| crystal | symmetry | theory | result |
|---|---|---|---|
| β1-NiZn | P4/mmm | PBEsol, quasi-harmonic to first order | mean linear thermal expansion at 300 K by PBEsol 13.2 10⁻⁶/K; mean linear thermal expansion from 300 to 1000 K by PBEsol 14.0 10⁻⁶/K; mean Grüneisen parameter at 300 K by PBEsol 1.97; thermal pressure coefficient at 300 K by PBEsol 6.66 MPa/K |
| Mg4B6O12Te | I-43m | PBEsol, quasi-harmonic to first order | mean linear thermal expansion at 300 K by PBEsol 2.7 10⁻⁶/K; mean linear thermal expansion from 300 to 1000 K by PBEsol 4.9 10⁻⁶/K; mean Grüneisen parameter at 300 K by PBEsol 0.56; thermal pressure coefficient at 300 K by PBEsol 1.30 MPa/K |
| Eu2Cu3Ag6In8 | R-3m | PBEsol, quasi-harmonic to first order | mean linear thermal expansion at 300 K by PBEsol 19.7 10⁻⁶/K; mean Grüneisen parameter at 300 K by PBEsol 2.28; thermal pressure coefficient at 300 K by PBEsol 4.72 MPa/K |
| hexagonal WOs3 | P63/mmc, #194 | PBEsol, quasi-harmonic to first order | mean linear thermal expansion at 300 K by PBEsol 5.1 10⁻⁶/K; mean linear thermal expansion from 300 to 1000 K by PBEsol 5.3 10⁻⁶/K; mean Grüneisen parameter at 300 K by PBEsol 2.15; thermal pressure coefficient at 300 K by PBEsol 6.04 MPa/K |